Computed values

Within DFT (r2SCAN), Sc3WN5 in C2/m is found to have an enthalpy of formation of -1.52 eV atom⁻¹. monoclinic S4 Sr1 Y2 in C2/m, No. 12 was studied in diffusion Monte Carlo on cohesion (with LDA's fixed nodes), where its DMC atomization energy per atom equals 5.70 eV atom⁻¹. Within r2SCAN+rVV10, triclinic Al2 Cu1 P5 Sn2 in P1, No. 1 is found to have a calculated min. direct gap of 0.52 eV. monoclinic Bi1 C3 Pd5 in C2, No. 5 was studied in DFT (r2SCAN), where its enthalpy of formation equals -0.10 eV atom⁻¹. monoclinic Al2 S5 Zr1 in C2/m, No. 12 was studied in r2SCAN+rVV10, where its magnetization M equals 0.00 μB/atom. rhombohedral B1 Be4 P1 in R-3m, No. 166 was studied in DFT (r2SCAN), where its ρ_calc equals 2.23 g/cm^3, its atomisation energy per atom equals 4.26 eV atom⁻¹ and its electronic DOS g(EF) equals 0.031 per eV per atom. Within r2SCAN+U, cubic Ca1 Cu3 O12 Re4 in Im-3, No. 204 is found to have an enthalpy of formation of -1.59 eV atom⁻¹. triclinic Ag1 Cr1 O4 V1 in P-1, No. 2 was studied in r2SCAN+U, where its enthalpy of formation equals -1.98 eV atom⁻¹.